Simulation summary

Within DFT-r2SCAN, orthorhombic TiVN2 [Pmmn] is found to have a formation enthalpy of -1.6 eV per atom.
tetragonal LaCoGe [P4/nmm] was studied in DFT-r2SCAN, where its formation enthalpy equals -0.6 eV per atom.
CaCuSn [P63/mmc] was studied in DFT-r2SCAN, where its formation enthalpy equals -0.4 eV per atom.
Within r2SCAN+U+rVV10, trigonal Ni3Mo5Cl24 [P-31m] is found to have a formation enthalpy of -1.1 eV per atom.
Cs2AgBi [Cmcm] was studied in r2SCAN+rVV10, where its formation enthalpy equals -0.4 eV per atom.
Within DFT-r2SCAN, orthorhombic bismuth indate [Pbam] is found to have a formation enthalpy of -1.5 eV per atom.
trigonal NiSb2Te5 [P3] was studied in r2SCAN+rVV10, where its formation enthalpy equals -0.1 eV per atom.
Within DFT-r2SCAN, orthorhombic TiRuO4 [Cmmm] is found to have a formation enthalpy of -2.2 eV per atom.